{"compound": "MgCoAs", "space_group": "Pnma", "system": "In substituting for Mg, 1 in 8", "method": "DFT-PBEsol", "density of states N(E) averaged over approximately EF ± 0.4 eV [states/eV per atom]": 0.607, "spin polarisation near the Fermi level [%]": 1.90, "total magnetization of the cell [Bohr magnetons]": 2.53, "maximum atom-resolved spin moment [Bohr magnetons]": 0.354}
{"compound": "WGeSi", "space_group": "Fmm2", "system": "substitutional nickel on the silicon site (Ni_Si) (site 2 of 3), site fraction 1/12", "method": "DFT-HSE06", "density of states N(E) averaged over approximately EF ± 0.4 eV [states/eV per atom]": 0.236}
{"compound": "Sr2CaPd3Sb4", "space_group": "C222", "system": "substitutional indium on the palladium site (In_Pd) (8-fold site), site fraction 1/9", "method": "r²SCAN+rVV10", "density of states N(E) averaged over approximately EF ± 0.4 eV [states/eV per atom]": 0.354}
{"compound": "SrMg4La", "space_group": "F-43m", "system": "substitutional manganese on the magnesium site (Mn_Mg), site fraction 1/16", "method": "DFT-r2SCAN", "density of states N(E) averaged over approximately EF ± 0.4 eV [states/eV per atom]": 0.779, "spin polarisation near the Fermi level [%]": -4.53, "total magnetization of the cell [Bohr magnetons]": 4.634, "maximum atom-resolved spin moment [Bohr magnetons]": 4.638}
{"compound": "Hf6NO", "space_group": "P-31c", "method": "HISS", "density of states N(E) averaged over approximately EF ± 0.4 eV [states/eV per atom]": 0.341}
{"compound": "CoPd7Pt", "space_group": "Imm2", "method": "DFT-r2SCAN", "density of states N(E) averaged over approximately EF ± 0.4 eV [states/eV per atom]": 1.005, "spin polarisation near the Fermi level [%]": -30.32, "maximum atom-resolved spin moment [Bohr magnetons]": 2.322}
{"compound": "Rh2InSi", "space_group": "P4/mmm", "method": "DFT-r2SCAN", "density of states N(E) averaged over approximately EF ± 0.4 eV [states/eV per atom]": 0.299}
{"compound": "Zr2Ti2NbN5", "space_group": "R3m", "system": "neutral Nb-on-Ti antisite (site 2 of 2), 40-atom cell", "method": "DFT-PBEsol", "remark": "doubtful: the cell isn't fully relaxed", "density of states N(E) averaged over approximately EF ± 0.4 eV [states/eV per atom]": 0.390}
{"compound": "Y2Sc4Sn3O2", "space_group": "I4/mmm", "method": "r²SCAN+SOC", "density of states N(E) averaged over approximately EF ± 0.4 eV [states/eV per atom]": 0.508}
{"compound": "ZrHf2S", "space_group": "Cmcm", "method": "DFT (LDA)", "density of states N(E) averaged over approximately EF ± 0.4 eV [states/eV per atom]": 0.635}
{"compound": "Au12AgIn3", "space_group": "Amm2", "system": "neutral antisite gold on the indium sublattice (Au_In) (site 2 of 2), simulation box of 32 atoms", "method": "DFT-PBEsol", "density of states N(E) averaged over approximately EF ± 0.4 eV [states/eV per atom]": 0.301}
{"compound": "Ti2AlN", "space_group": "P63/mmc", "method": "DFT (LDA)", "density of states N(E) averaged over approximately EF ± 0.4 eV [states/eV per atom]": 0.448}
{"compound": "WC-type NbN", "system": "substitutional silver on the niobium site (Ag_Nb), site fraction 1/27", "method": "vdW-DF2", "remark": "doubtful: the average over energy may be far from the value at the Fermi level itself, and can even change the other way", "density of states N(E) averaged over approximately EF ± 0.4 eV [states/eV per atom]": 0.165}
{"compound": "Ti10CuSb5", "space_group": "C2", "system": "neutral titanium vacancy defect (Vac_Ti) (6-fold site), simulation box of 32 atoms", "method": "r²SCAN+D3(BJ)-ATM", "density of states N(E) averaged over approximately EF ± 0.4 eV [states/eV per atom]": 0.914}
{"compound": "CoCuSnBi", "space_group": "P3m1", "system": "neutral bismuth vacancy defect (Vac_Bi), simulation box of 36 atoms", "method": "HSEsol", "density of states N(E) averaged over approximately EF ± 0.4 eV [states/eV per atom]": 0.450}
{"compound": "TaWSi4", "space_group": "C2/m", "system": "substitutional antimony on the silicon site (Sb_Si) (next to 5 Si, 4 Ta and 1 W), site fraction 1/24", "method": "TM", "density of states N(E) averaged over approximately EF ± 0.4 eV [states/eV per atom]": 0.240}
{"compound": "MnFe2Ge3", "space_group": "Cmmm", "system": "substitutional indium on the germanium site (In_Ge) (site 2 of 2), site fraction 1/18", "method": "r²SCAN+rVV10", "density of states N(E) averaged over approximately EF ± 0.4 eV [states/eV per atom]": 0.519, "spin polarisation near the Fermi level [%]": 11.61, "total magnetization of the cell [Bohr magnetons]": 38.59, "maximum atom-resolved spin moment [Bohr magnetons]": 2.768}
{"compound": "Mg4LaY", "space_group": "F-43m", "system": "Li substituting for Mg, 1 in 32", "method": "DFT-HSE06", "density of states N(E) averaged over approximately EF ± 0.4 eV [states/eV per atom]": 0.793}
{"compound": "Cu2GeS3", "space_group": "Imm2", "method": "DFT-HSE06", "density of states N(E) averaged over approximately EF ± 0.4 eV [states/eV per atom]": 0.016}
{"compound": "Ba3OsRu2Rh3P6", "space_group": "F222", "method": "DFT-HSE06", "density of states N(E) averaged over approximately EF ± 0.4 eV [states/eV per atom]": 0.286, "mixing energy relative to BaRuRhP2 and BaOsRhP2 in the I-4m2 structure [meV/atom]": -2.031}
{"compound": "LaPd3RhHg", "space_group": "R3m", "method": "DFT-HSE06", "density of states N(E) averaged over approximately EF ± 0.4 eV [states/eV per atom]": 0.366}
{"compound": "Sr4PtAg", "space_group": "P4/mmm", "method": "HISS", "density of states N(E) averaged over approximately EF ± 0.4 eV [states/eV per atom]": 0.486}
{"compound": "Hf7C3", "space_group": "R-3m", "method": "MS0", "density of states N(E) averaged over approximately EF ± 0.4 eV [states/eV per atom]": 0.557}
{"compound": "Zr3NbC2N2", "space_group": "R-3m", "system": "substitutional tantalum on the niobium site (Ta_Nb), site fraction 1/4", "method": "DFT-PBEsol", "density of states N(E) averaged over approximately EF ± 0.4 eV [states/eV per atom]": 0.305}
{"compound": "Pd7AlGe2", "space_group": "I4/mmm", "system": "substitutional arsenic on the germanium site (As_Ge), site fraction 1/6", "method": "DFT-PBEsol", "density of states N(E) averaged over approximately EF ± 0.4 eV [states/eV per atom]": 0.317}
{"compound": "V2TaMoS8", "space_group": "Pmm2", "system": "I substituting for S (site 4 of 4), 1 in 16", "method": "vdW-DF-cx", "density of states N(E) averaged over approximately EF ± 0.4 eV [states/eV per atom]": 0.562, "total magnetization of the cell [Bohr magnetons]": 0.004, "maximum atom-resolved spin moment [Bohr magnetons]": 0.002}
{"compound": "CaPdCuGa", "space_group": "R3m", "system": "neutral antisite calcium on the palladium sublattice (Ca_Pd), simulation box of 32 atoms", "method": "DFT-HSE06", "density of states N(E) averaged over approximately EF ± 0.4 eV [states/eV per atom]": 0.371}
{"compound": "Ga12Al6O2N13As3", "space_group": "Cm", "system": "close pair", "method": "DFT (LDA)", "density of states N(E) averaged over approximately EF ± 0.4 eV [states/eV per atom]": 0.097}
{"compound": "VCr3", "space_group": "Cmcm", "method": "MS-B86bl", "density of states N(E) averaged over approximately EF ± 0.4 eV [states/eV per atom]": 0.607}
{"compound": "SrIrSi", "space_group": "P4/nmm", "system": "neutral Sr vacancy, 24-atom cell", "method": "HISS", "density of states N(E) averaged over approximately EF ± 0.4 eV [states/eV per atom]": 0.413}
{"compound": "HfTa2AlC4", "space_group": "P1", "method": "DFT-r2SCAN", "density of states N(E) averaged over approximately EF ± 0.4 eV [states/eV per atom]": 0.168}
{"compound": "Hf8CN5", "space_group": "Cm", "system": "neutral oxygen in an interstitial position (O_i), simulation box of 28 atoms", "method": "DFT (LDA)", "density of states N(E) averaged over approximately EF ± 0.4 eV [states/eV per atom]": 0.417}